{"formula": "monoclinic Pd3Ag2Hg2", "sg": "C2/c, no. 15", "xc": "PBEsol", "remark": "doubtful: the cell and its end members may not have kept one structure", "energy of mixing from Pd3Ag4 and Pd3Hg4 in the Immm structure [meV/atom]": -38.22}
{"formula": "(100)-oriented tetragonal Zr2Ni2Sn surface", "sg": "P4_2/mnm, no. 136", "case": "7.0 Å thick", "xc": "PBEsol+DMFT", "largest lasting moment of a d shell in the paramagnet [μB]": 0.066, "largest instantaneous moment of a d shell [μB]": 1.052, "mass enhancement of the quasiparticles": 1.100}